reaction of aqueous OH⁻ with SiH2(SiH3)-Cl (a cluster model of Si after halogen etching) that breaks the Si-Cl bond, reactants plus 3 explicit H2O, etchant conc. 1 M, direct non-adduct route by LC-ωPBE-D3(BJ)/SMD//B3LYP-D4 (remark: this method missed its lab check) => Gibbs energy of the reactant complex relative to the separated reactants (25 °C) 30.4 kJ/mol, Gibbs energy of the product complex relative to the separated reactants (25 °C) -77.6 kJ/mol
monoclinic HfO2 (space group P21/c), Fe on Hf's site, charge +1, spin 5/2, about C1 symmetry, nucleus: O with 1 Fe at 2.05 Å and 3 Hf at 2.10 to 2.22 Å, 2.05 Å from the atom with the most spin by DD-PBE0 on HSE06 geometries => isotropic ¹⁷O hyperfine coupling a -13.5 MHz, axial ¹⁷O hyperfine coupling b (A∥ = a + 2b) -3.56 MHz, quadrupole coupling eQVzz/h of ¹⁷O -1.84 MHz, net spin on the atom (in its Voronoi cell) 0.122 electrons
bare Cu(111), TiBr4 adsorbed, 0.88 nm² cell by r²SCAN+rVV10 => molecular adsorption energy (negative if bound) -1.97 eV
reaction Ti(N(CH3)2)(NH)* → Ti(N(CH3)2)N* + H* on N/Ti-terminated TiN(100) by RPBE//rev-vdW-DF2 (remark: the barrier may be too low, as DFT didn't follow the whole path) => activation barrier from the adsorbed reactant 1.02 eV
a-Ta2O5 with a surface OH coverage of 4.7 per nm², reaction [C4H9O3P]H* + MoO2Cl2 → [C4H9O3P]MoO2Cl* + HCl at a full inhibitor layer of butylphosphonic acid (bound by BuPO3H2 + OH* → PC4H10O3* + H2O; 4.7 per nm²), cell footprint 1.27 nm² by r²SCAN+rVV10 (remark: one patch of a glass that a learned potential made; the slab has a lower form) => Bader charge of the reacting O atom at the transition state -1.50 e, Bader charge of the reacting H atom at the transition state 0.36 e, Bader charge of the reacting Mo atom at the transition state 2.65 e, Bader charge of the reacting Cl atom at the transition state -0.31 e
bare W(110) slab, reaction HfCp(NMe2)3 → C11H22HfN3* + H* (by C-H scission; HfCp(NMe2)3 = (cyclopentadienyl)tris(dimethylamido)hafnium) at a full inhibitor layer of methanesulfonic acid (bound by MeSO3H → CH3SO3* + ½ H2; 6.1 per nm²), 1.48 nm² slab cell, gas phase at 10 Pa by transition-state theory on optB88-vdW//r²SCAN+rVV10 (remark: not checked against measurements; an inhibitor lifts off the surface, over an unknown barrier; an unconfirmed saddle; includes a rearrangement of the surface; the inhibitors move aside, over an unknown barrier; with estimated vibrations) => Arrhenius activation energy of the reaction from the adsorbed state (250 °C) 1.13 eV, log10 of the rate constant of the reaction from the adsorbed state in s⁻¹ (250 °C) -2.7, log10 of the reaction probability per collision (250 °C) -13.1
gas-phase ionizing electron–AlCl2(NC4H8) collision yielding AlCl2 + NC4H8⁺ + 2e (fragment ion rearranged), ligand: pyrrolidino by r²SCAN-D4//ωB97X-D3(BJ) (remark: not checked against measurements) => thermochemical threshold energy at 0 K 9.03 eV
clean Si(001)-2×1, reaction AsH3(g) → AsH2* + H* (dissociative adsorption) at facing atoms of two dimer rows (bare Si and bare Si), 2.36 nm² cell by r²SCAN+rVV10 (remark: this method missed its lab check on barriers; a state with two lone dangling bonds may have a lower, spin-polarized form) => activation barrier (from the adsorbed state) 0.13 eV, transition-state energy (relative to the separated reactants) -0.88 eV, reverse barrier 1.44 eV
one H2 molecule on free-standing monolayer h-BN with a four-atom hole (one N and its three neighbours) whose 6 rim atoms are replaced by O, in its physisorption well by r²SCAN+rVV10 => H-H bond length in the molecule 0.745 Å, largest displacement of an atom of the sheet 0.03 Å, net spin moment 0.00 μB
beta-Ga2O3 (space group C2/m), Sb on Ga's site, in its lowest form at each charge by HSE06 (remark: not checked against measurements) => relaxation volume (charge 0) 15.3 Å³, slope of the formation energy with tensile biaxial strain in the (001) plane (charge 0) -257 meV/%, slope of the formation energy with tensile strain under uniaxial stress along [100] (charge 0) -59 meV/%
the gas-phase reaction Al(CH2CHCH2)(N(CH3)2)2 → AlH(CH2CHCH2)(N(CH3)2) + CH3NCH2 by optB88-vdW//PBE0-D3(BJ) (remark: not checked against measurements) => reaction enthalpy at 298 K 154.5 kJ/mol
a-Al2O3 with a surface OH coverage of 7.2 per nm², reaction Mo(MeCp)(CO)2(NO) → Mo(MeCp)(CO)(NO)* + CO (Mo(MeCp)(CO)2(NO) = dicarbonyl(methylcyclopentadienyl)(nitrosyl)molybdenum) at a full inhibitor layer of (dimethylamino)trimethylsilane (bound by SiMe3(NMe2) + H* → SiC3H9* + C2H7N; 2.7 per nm²), less one molecule per cell,, 1.11 nm² slab cell, gas phase at 10 Pa by transition-state theory on ωB97M-V//r²SCAN+rVV10 (remark: not checked against measurements; one patch of a glass that a learned potential made; the slab has a lower form; with estimated vibrations) => Arrhenius activation energy of desorption of the gaseous product (250 °C) 0.31 eV, log10 of the rate constant of desorption of the gaseous product in s⁻¹ (250 °C) 10.9
oxygen vacancy (V_O) close to the interface between amorphous HfO2 and amorphous InGaZnO4, 1.5 Å into the amorphous HfO2 from interface 2, total charge 0, reaction: the O vacancy + H2 → 2 H on its cations by r²SCAN+rVV10 (remark: one path at one site in one model; the reactants have a lower arrangement; not checked against measurements) => forward barrier 0.47 eV, reaction energy (final less initial state) -0.55 eV
gas-phase reaction Al(C2H5)2Cp → AlH(C2H5)Cp + C2H4 by transition-state theory on CCSD(T)//PBE0-D3(BJ) with Lindemann falloff (remark: the same calculation in ωB97M-V missed its lab check on main-group rates) => log10 of the rate constant in s⁻¹ (300 °C, in 100 Pa of N2) -2.2
interstitial H in a non-crystalline In-Ga-Zn mixed oxide (In:Ga:Zn = 2:3:1 by moles of metal), site average by r2SCAN (remark: a learned potential made the glass; not checked against measurements; some of its traps are shallow in r2SCAN, and may ionise in a larger cell) => energy as a hydroxyl beside two trapped electrons less that as a hydride (charge -1) -0.27 eV
otherwise clean (110)-oriented In0.5Ga0.5As surface, reaction CH3* + H* → CH4(g) (recombinative desorption) at two bonded surface atoms (Ga-CH3 and As-H), cell cross-section 1.46 nm² parallel to the surface by transition-state theory on HSE06-D3(BJ)//r²SCAN+rVV10 (remark: r2SCAN+rVV10 missed its lab check on barriers; a higher saddle may lie on the way; one random arrangement of the alloy) => log10 of the rate constant of crossing the barrier in s⁻¹ (400 °C) 1.5, log10 of the rate constant of crossing the barrier in s⁻¹ (550 °C) 3.6, log10 of the rate constant of crossing the barrier in s⁻¹ (700 °C) 5.1
isolated neutral Mg–Ba diatomic system, ΔE = E_pair − ΣE_atom, lowest electronic state identified by scalar-relativistic CCSD(T) (remark: not checked against measurements; less sure, as one determinant describes the pair poorly) => interaction energy (0.45 Å apart) 1676.1 eV, interaction energy (3.25 Å apart) 0.439 eV, interaction energy (3.5 Å apart) 0.185 eV
an extra Cu atom in amorphous Ta36Si14N50, relaxed from the largest voids, mean over sites by r2SCAN (remark: this method missed its lab check; a learned potential made the glass; other atoms move most in some hops; some hops end in hardly any well; the glass settled further at some sites; single hops understate the barrier to diffusion) => barrier of the easiest single hop 1.03 eV, solution energy at the easiest hop's saddle (against bulk Cu) 1.76 eV
lanthanum- and yttrium-doped Pca2_1 HfO2 with the two dopants on 6.25% and 6.25% of the cation sites respectively and 3.12% of the O sites vacant for charge compensation, unstressed, a single quasi-random Hf28La2Y2O62 supercell, uniform P reversal in which polar and spacer layers trade places by HSE06 on r²SCAN+rVV10 geometries (remark: not checked against measurements) => switching barrier 65.8 meV per formula unit
adsorbed platinum cluster of 2 atoms on clean MgO(100), most stable isomer not lying flat on the surface by r²SCAN+rVV10 => shortest Pt-Pt distance within the cluster 2.31 Å, shortest distance to a surface O atom 2.00 Å, net Bader charge on the cluster -0.36 e, net Hirshfeld spin moment on the cluster 1.8 μB, adhesion energy against the free cluster frozen in this shape (positive if bound) 2.58 eV
Sc3P (space group Pnma, orthorhombic), relaxed using the r2SCAN functional, c the shortest axis and b the longest by r²SCAN + Boltzmann transport with a constant relaxation time (remark: this method missed its lab check on Hall coefficients for a constant mean free path; the mean Hall coefficient's sign depends on the scattering that is assumed) => ordinary weak-field Hall coefficient at 295 K (negative if electron-like) (field along a) 9.09 ×10⁻¹⁰ m³/C, ordinary weak-field Hall coefficient at 295 K (negative if electron-like) (field along b) -7.04 ×10⁻¹⁰ m³/C, ordinary weak-field Hall coefficient at 295 K (negative if electron-like) (field along c) 32.5 ×10⁻¹⁰ m³/C, ordinary weak-field Hall coefficient at 295 K (negative if electron-like) (averaged over directions) 11.5 ×10⁻¹⁰ m³/C
180° domain wall on (110) in polar orthorhombic (Pca21) Hf0.5Zr0.5O2, with the tetragonal pattern kept and the polar layers shifted by half a cell, cations ordered in planes that alternate along b by PBEsol (remark: not checked against measurements) => change in polarization across the wall (with oxygen staying in its cation tetrahedron) 109.1 μC/cm²
gaseous SbCl3(SMe2) by PBE0-D3(BJ) => shortest Sb-Cl distance (centre to ligand) 2.349 Å, longest Sb-Cl distance (centre to ligand) 2.378 Å, Sb-S distance (centre to ligand) 3.088 Å, intrinsic atomic orbital charge on the central Sb 1.04 e, Bader charge on the central Sb 1.60 e
Pd2Be (space group I4/mmm, tetragonal), r²SCAN geometry by r²SCAN + Boltzmann transport with a constant relaxation time (remark: this method missed its lab check on Hall coefficients for a constant mean free path; a component's sign depends on the scattering that is assumed) => ordinary weak-field Hall coefficient at 295 K (negative if electron-like) (field along a) -0.724 ×10⁻¹⁰ m³/C, ordinary weak-field Hall coefficient at 295 K (negative if electron-like) (field along c) -0.145 ×10⁻¹⁰ m³/C, ordinary weak-field Hall coefficient at 295 K (negative if electron-like) (averaged over directions) -0.531 ×10⁻¹⁰ m³/C